At the r2SCAN+SOC level, cubic ScAgZnAl(110) surface [F$\bar{4}$3m] (6.8 Å thick) shows a work function φ of 4.19 eV. At the HSE level, the (11-20) surface of BaSbAs [P3m1] (7.2 Å film) shows a work function φ of 3.16 eV. According to LDA, the (10-10) surface of Sc4Au3Ge [R-3m] (5.5 Å film) has a work function φ of 3.45 eV. At the r²SCAN level, trigonal Y$_{3}$PS$_{2}$(11$\bar{2}$0) surface [P$\bar{3}$m1] (3.9 Å thick) shows a work function φ of 2.63 eV. At the r²SCAN level, the (100) surface of WRu3 [I4/mmm] (7.6 Å film) shows a work function φ of 4.65 eV. At the GGA-PBEsol level, the (10-11) surface of Co2Sb3 [R-3c] (5.2 Å film) shows a work function φ of 4.51 eV. At the r2SCAN+D3(BJ) level, a nanosheet of monoclinic Zr$_{2}$NbTe$_{6}$ [C2/m] (thickness 1 layer) shows a work function φ of 4.80 eV. At the r²SCAN level, hexagonal Sc$_{3}$Ir$_{2}$In$_{3}$(10$\bar{1}$0) surface [P$\bar{6}$2m] (6.4 Å thick) shows a work function φ of 3.69 eV. According to SCAN+rVV10, orthorhombic TiV$_{2}$WN$_{2}$(100) surface [Imm2] (3.9 Å thick) has a work function φ of 3.53 eV. At the LDA level, a nanosheet of tetragonal Ti$_{2}$SiAsTe$_{2}$ [P$\bar{4}$m2] (thickness 1 layer) shows a work function φ of 4.87 eV. According to vdW-DF, the (110) surface of La2Ni3 [Cmce] (6.6 Å film) has a work function φ of 2.47 eV. According to GGA-PBEsol, a (010)-oriented slab of HfZr$_{3}$Nb (~14 Å thick, indexed on the ordered crystal's axes, outermost Zr replaced by Ta) has a work function φ of 4.12 eV. According to HISS+SOC, tetragonal V$_{2}$WRh(110) surface [P4/mmm] (4.3 Å thick) has a work function φ of 4.39 eV. According to GGA-PBEsol, tetragonal AgCu$_{9}$(110) surface [P4/m] (12.2 Å thick) has a work function φ of 4.42 eV. According to r2SCAN+SOC, hexagonal BaAuGe(11$\bar{2}$0) surface [P$\bar{6}$m2] (8.9 Å thick) has a work function φ of 3.14 eV. At the r²SCAN level, tetragonal V$_{4}$FeGe$_{3}$(101) surface [I4/mcm] (8.5 Å thick) (remark: doubtful) shows a work function φ of 4.50 eV. According to LDA, the (110) surface of ZrRuSb [F-43m] (6.6 Å film) has a work function φ of 4.17 eV. According to r²SCAN, the (100) surface of V3PtN [C2/m] (17.6 Å film) has a work function φ of 4.91 eV. According to r²SCAN, orthorhombic In$_{3}$Te(001) surface [Pnma] (9.7 Å thick) has a work function φ of 3.95 eV. At the r²SCAN level, monoclinic Ag$_{4}$CuAl$_{3}$(110) surface [P2/m] (7.4 Å thick) shows a work function φ of 4.55 eV. At the HSE12s level, the (100) surface of YIrSi3 [I4mm] (8.3 Å film) shows a work function φ of 4.31 eV. At the GGA-PBEsol level, a Pb atom occupying an In lattice site (PbIn) (4-fold site) in a sheet of ZnIn$_{2}$S$_{4}$ (sublattice concentration 1/8) (remark: doubtful) shows a work function φ of 5.70 eV. According to r²SCAN, orthorhombic Ti$_{2}$TaRu$_{3}$(010) surface [Cmmm] (13.0 Å thick) has a work function φ of 4.58 eV. According to TASK, K2IrCl2Br4(001) surface [C2/m, no. 12] (11.7 Å thick) has a work function φ of 6.01 eV.